bixbyite In2O3 (Ia-3), N on O's site next to interstitial H, charge +1, spin 1/2, about C1 symmetry, nucleus: In with 5 O at 2.09 to 2.20 Å and 1 N at 2.55 Å, 2.55 Å from the atom with the most spin
functional: DD-PBE0 on HSE06 geometries
remark: this charge is never the stable one; the isotropic part lacks core polarization
isotropic ¹¹⁵In hyperfine coupling a: -193 MHz
axial ¹¹⁵In hyperfine coupling b (A∥ = a + 2b): 11.6 MHz

InGaZnO4 (P2/m), Se on O's site, Ga and Zn ordered in rows, charge +1, spin 1/2, on the O site with 2 Ga and 2 Zn at a mean 2.03 Å, about Cs symmetry, nucleus: In with 6 O at 2.12 to 2.27 Å, 3.44 Å from the atom with the most spin
functional: DD-PBE0 on HSE06 geometries
remark: this charge is never the stable one; the isotropic part lacks core polarization
isotropic ¹¹⁵In hyperfine coupling a: -30.7 MHz
axial ¹¹⁵In hyperfine coupling b (A∥ = a + 2b): -0.62 MHz

Si, iron–indium complex (Fe$_{\mathrm{i}}$–In$_{\mathrm{Si}}$), charge +1, spin 2, about Cs symmetry, nucleus: In with 4 Si at 2.50 to 2.65 Å and 1 Fe at 2.77 Å, part of the defect, 2.77 Å from the atom with the most spin
functional: PBEsol on HSE06 geometries
remark: another electronic state than HSE06's; not a gapped ground state in this method; the isotropic part lacks core polarization
isotropic ¹¹⁵In hyperfine coupling a: -2.42 MHz
axial ¹¹⁵In hyperfine coupling b (A∥ = a + 2b): 14.8 MHz

InP, phosphorus vacancy defect (VP), charge +2, spin 1/2, about C3v symmetry, nucleus: In with 4 P at 2.55 to 2.59 Å, 3.98 Å from the atom with the most spin, mean of 6 alike
functional: PBEsol on HSE06 geometries
remark: this charge is never the stable one; the isotropic part lacks core polarization
isotropic ¹¹⁵In hyperfine coupling a: 35.0 MHz
axial ¹¹⁵In hyperfine coupling b (A∥ = a + 2b): 1.99 MHz